Computed values

formula & space group & case & functional & result & observed \\
\hline
Sn & #225 & - & PBE+D3(BJ) & DOS near E$_F$ (about ±0.2 eV) 0.530 states/eV per atom; ⟨v$_F$⟩ 15.07 10⁵ m/s; VRH shear modulus G 6.85 GPa; modulus of elasticity (Hill average) 19.66 GPa; elastic constant C$_{11}$ 52.40 GPa; elastic constant C$_{12}$ 50.46 GPa & Sn (tetragonal, I41/amd): Young's modulus 49.9 GPa; Sn (β, I41/amd): shear modulus 18.4 GPa (293 K) \\
Ba$_3$Ca intermetallic & #194 & - & r²SCAN & average volume per atom 60 A^3/atom & - \\
In$_3$GaSe$_4$ (indium gallium selenide) & #156 & -3% biaxial strain in the (0001) plane, other dimensions held & PBE+D3(BJ) & minimum optical phonon frequency ω$_{min}$ at the Γ point (imaginary modes negative) 20.70 cm-1 & - \\
Al$_8$S$_3$Se$_3$Te$_2$ & #156 & - & PET-OMat-S+D3(BJ) (machine-learned potential) & average volume per atom 25 A^3/atom & - \\